Simulation summary

| formula | space group | functional | result |
|---|---|---|---|
| GdSbTe | P4/nmm, no. 129 | r2SCAN+rVV10 | Gd-site μ_spin magnitude (incl. SOC) 7.04 μB |
| Sc2FeGeSi | C2/m, no. 12 | DFT-r2SCAN | Bader volume averaged over Sc sites 11.8 Å^3; Bader volume averaged over Fe sites 15.7 Å^3; Bader volume averaged over Ge sites 20.5 Å^3; Bader volume averaged over Si sites 25.7 Å^3 |